{"formula": "a-Se-As-Ge (19 at.% As and 16 at.% Ge, balance Se)", "xc": "r2SCAN", "remark": "a learned potential made the glass", "static dielectric constant": 8.381}
{"formula": "a-Nb-La-Bi-Si-O (cation ratio Nb:La:Bi:Si = 65:18:12:5)", "xc": "r2SCAN", "remark": "a learned potential made the glass", "static dielectric constant": 22.474}
{"formula": "a-Si26.4Mg13.6O47.4N12.6", "xc": "r2SCAN", "remark": "a learned potential made the glass", "static dielectric constant": 7.152}
{"formula": "amorphous In57Sn43 oxide", "xc": "r2SCAN", "remark": "a learned potential made the glass", "static dielectric constant": 15.850}
{"formula": "a-Si-B-Al-O (cation ratio Si:B:Al = 73:16:11)", "xc": "r2SCAN", "remark": "a learned potential made the glass", "static dielectric constant": 3.914}
{"formula": "a-Si-Zr-B-O (cation ratio Si:Zr:B = 74:16:10)", "xc": "r2SCAN", "remark": "a learned potential made the glass", "static dielectric constant": 5.206}
{"formula": "a-Al18.8Si13La6.5O56.7N4.9", "xc": "r2SCAN", "remark": "a learned potential made the glass", "static dielectric constant": 10.161}
{"formula": "a-Ta-Si-Hf-Al-O (cation ratio Ta:Si:Hf:Al = 41:28:21:10)", "xc": "r2SCAN", "remark": "a learned potential made the glass", "static dielectric constant": 11.361}
{"formula": "a-Si29.3La6.9O53.6N10.2", "xc": "r2SCAN", "remark": "a learned potential made the glass", "static dielectric constant": 8.495}
{"formula": "amorphous Hf54La46 oxide", "xc": "r2SCAN", "remark": "a learned potential made the glass", "static dielectric constant": 22.331}
{"formula": "amorphous Zn41In38Sn21 oxide", "xc": "r2SCAN", "remark": "a learned potential made the glass", "static dielectric constant": 16.590}
{"formula": "a-Ta-Hf-Ti-O (cation ratio Ta:Hf:Ti = 83:11:6)", "xc": "r2SCAN", "remark": "a learned potential made the glass", "static dielectric constant": 18.001}